{"formula": "chalcopyrite ZnSiAs2", "sg": "I-42d", "xc": "DFT (PBEsol)", "me* [m_e]": 0.34}